## C6H16Cl2GeP2 (C2/c)
r2SCAN+rVV10 results
electric field gradient Vzz at Cl: 9.46 ×10²¹ V/m²
electric field gradient asymmetry η at the chlorine nucleus: 0.02
Cl quadrupolar coupling constant CQ (absolute value): 18.7 MHz
Cl NQR frequency ν_NQR (highest line): 9.34 MHz